Q: What does r2SCAN give for the N-vacancy pair (NO–VSc) in cubic scandium sesquioxide (charge +2, C1 symmetry, atom: the defect's N, with 2 O as neighbours)?
A: The bond angle θ(O-N-O) is 114 degrees.